RPBE//rev-vdW-DF2 run on O loss from MoO₂(acac)2* to give MoO(acac)2*, with O left adsorbed, on Mo(321) already covered by 7.8 adsorbed H per nm², 1.67 nm² cell, acac: acetylacetonate (remark: the barrier may be far too high, as the path may not begin at the reactant's lowest pose; the clean surface was searched harder than the layer; no saddle was found on the path) finished: highest energy along the proposed pathway minus the clean-surface value, both relative to the gas phase = 1.71 eV
DD-PBE0 on HSE06 geometries run on HfSiO4 (space group I41/amd), N on O's site next to Si on Hf's site, charge 0, spin 1/2, about Cs symmetry, nucleus: Hf with 7 O at 2.11 to 2.25 Å and 1 N at 2.41 Å, 2.41 Å from the atom with the most spin finished: spin-up minus spin-down electron count in the atom's Voronoi cell = -0.010 electrons
HSE06-D3(BJ)//r2SCAN+rVV10 run on SnF₄(001) facet, ligand transfer F* + TiCl4 → Cl* + TiFCl3, which hands Cl to a top Sn atom (originally bonded to 6 F; already with 2 Cl in place of as many F), 1.65 nm² cell (remark: r2SCAN+rVV10 missed its lab check on barriers; a higher saddle may lie on the way; a lower path may exist) finished: intrinsic barrier from the adsorbed state = 0.92 eV, ETS − E_separated reactants = 0.48 eV, reverse barrier height referenced to the adsorbed products = 0.48 eV, Ea,overall (largest rise from any state to a later one, incl. desorption) = 0.92 eV
HSE06-D3(BJ)//r2SCAN+rVV10 with a CCSD(T) cluster correction run on single-silanol-terminated (101) surface of α-cristobalite SiO₂ with a hydroxyl density of 4.9 nm⁻², etch step (*O)3SiF + HF(g) → (*O)2SiF2 + *OH (HF breaking the Si-O back bond; biaxially strained by -2%), 1.57 nm² cell (remark: not checked against measurements) finished: binding energy of the reactant to the surface (negative if bound) = -0.62 eV, product energy relative to the separated reactants = 0.27 eV